Calculated properties

| Compound | Space group | Method | Remark | Electron effective mass [m₀] |
|---|---|---|---|---|
| Zn₃Mg₃SSe₂Te₃ | No. 6 | r2SCAN-L | - | 0.18 |
| Cs2PdF3Cl | Amm2 | r2SCAN+D3(BJ)-ATM | doubtful | 2.38 |
| ordered Cd₀.₇₅Mg₀.₂₅S₀.₂₅Te₀.₇₅ | No. 156 | TASK | - | 0.24 |
| CuLi₄NBrCl | No. 44 | DFT (PBEsol) | doubtful | 0.44 |
| SrGe₂Br₅Cl | No. 8 | HSE06 hybrid DFT | - | 0.65 |
| VNO | P21/c | DFT (PBEsol) | - | 1.16 |
| LiAuGe2 | P-6m2 | HSE06 hybrid DFT | doubtful: the gap is so narrow that the bands may be inverted | 0.37 |
| Ge₃N₂O₃ | No. 63 | HLE16 | - | 0.24 |
| MgTlAlSeTe3 | P1 | TM | - | 0.33 |
| PbHgS | No. 156 | r2SCAN meta-GGA | - | 0.23 |
| Al3PAsSb | Cm | r2SCAN meta-GGA | doubtful | 0.33 |
| Al₆BP₇ | No. 160 | HSE06 hybrid DFT | - | 0.22 |
| SrCaO4 | C2 | r2SCAN meta-GGA | - | 1.16 |
| PbHg2ZnS4 | Pmm2 | optB88-vdW | - | 0.24 |
| Li₂BeCl₄ | No. 121 | r2SCAN meta-GGA | - | 0.49 |
| AlGaScN₃ | No. 164 | DFT-LDA | - | 0.35 |